DFT results

Compound  Space group  Case  Theory  Remark  Result
D011 Al3Ni  -  (101) surface orientation, in-plane transport direction orthogonal to [010], no grain boundaries, purely diffuse surface scattering  r²SCAN + a Boltzmann size-effect model  not checked against measurements; its bulk resistivity comes from a calculation that missed its lab check  295 K resistivity of a square nanowire, 5 nm × 5 nm cross-section 51.3 μΩ cm; 295 K resistivity of a square nanowire, 10 nm × 10 nm cross-section 32.8 μΩ cm; 295 K resistivity of a square nanowire, 20 nm × 20 nm cross-section 23.4 μΩ cm
B2 nickel monoaluminide  -  monocrystalline with (110) top facet, current flow along [001], zero surface specularity  r²SCAN + a Boltzmann size-effect model  not checked against measurements; its bulk resistivity comes from a calculation that missed its lab check  295 K resistivity of a square nanowire, 5 nm × 5 nm cross-section 19.8 μΩ cm; 295 K resistivity of a square nanowire, 10 nm × 10 nm cross-section 13.4 μΩ cm; 295 K resistivity of a square nanowire, 20 nm × 20 nm cross-section 9.69 μΩ cm
φ-AgIn2  -  orientation-averaged, single crystal, diffuse surface scattering (p = 0)  r²SCAN + a Boltzmann size-effect model  not checked against measurements; its bulk resistivity comes from a calculation that missed its lab check  295 K resistivity of a square nanowire, 5 nm × 5 nm cross-section 31.9 μΩ cm; 295 K resistivity of a square nanowire, 10 nm × 10 nm cross-section 22.2 μΩ cm; 295 K resistivity of a square nanowire, 20 nm × 20 nm cross-section 17.3 μΩ cm; 295 K resistivity of a square nanowire, 50 nm × 50 nm cross-section 14.6 μΩ cm
alpha-diplatinum silicide  -  (111) surface orientation, in-plane transport direction orthogonal to [1-10], no grain boundaries, purely diffuse surface scattering  r²SCAN + a Boltzmann size-effect model  not checked against measurements; its bulk resistivity comes from a calculation that missed its lab check  295 K resistivity of a square nanowire, 5 nm × 5 nm cross-section 19.7 μΩ cm; 295 K resistivity of a square nanowire, 10 nm × 10 nm cross-section 12.2 μΩ cm; 295 K resistivity of a square nanowire, 20 nm × 20 nm cross-section 8.11 μΩ cm
L10 TiGa  P4/mmm, no. 123  monocrystalline with (111) top facet, current flow along [1-10], zero surface specularity  r²SCAN + a Boltzmann size-effect model  not checked against measurements; its bulk resistivity comes from a calculation that missed its lab check  295 K resistivity of a square nanowire, 5 nm × 5 nm cross-section 32.1 μΩ cm; 295 K resistivity of a square nanowire, 10 nm × 10 nm cross-section 21.6 μΩ cm; 295 K resistivity of a square nanowire, 20 nm × 20 nm cross-section 16.5 μΩ cm
Li2AgSn  F-43m, no. 216  orientation-averaged, single crystal, diffuse surface scattering (p = 0)  RPBE + a Boltzmann size-effect model  not checked against measurements; its bulk resistivity comes from a calculation that missed its lab check  295 K resistivity of a square nanowire, 5 nm × 5 nm cross-section 35.3 μΩ cm; 295 K resistivity of a square nanowire, 10 nm × 10 nm cross-section 22.9 μΩ cm; 295 K resistivity of a square nanowire, 20 nm × 20 nm cross-section 16.6 μΩ cm; 295 K resistivity of a square nanowire, 50 nm × 50 nm cross-section 13.0 μΩ cm
CaAg2Ge2  I4/mmm, no. 139  orientation-averaged, single crystal, diffuse surface scattering (p = 0)  PBEsol + a Boltzmann size-effect model  not checked against measurements; its bulk resistivity comes from a calculation that missed its lab check  295 K resistivity of a square nanowire, 5 nm × 5 nm cross-section 42.5 μΩ cm; 295 K resistivity of a square nanowire, 10 nm × 10 nm cross-section 26.7 μΩ cm; 295 K resistivity of a square nanowire, 20 nm × 20 nm cross-section 18.7 μΩ cm; 295 K resistivity of a square nanowire, 50 nm × 50 nm cross-section 14.0 μΩ cm
fcc gold  -  orientation-averaged, single crystal, diffuse surface scattering (p = 0)  PBEsol + a Boltzmann size-effect model  not checked against measurements  295 K resistivity of a square nanowire, 5 nm × 5 nm cross-section 18.6 μΩ cm; 295 K resistivity of a square nanowire, 10 nm × 10 nm cross-section 10.5 μΩ cm; 295 K resistivity of a square nanowire, 20 nm × 20 nm cross-section 6.41 μΩ cm; 295 K resistivity of a square nanowire, 50 nm × 50 nm cross-section 3.91 μΩ cm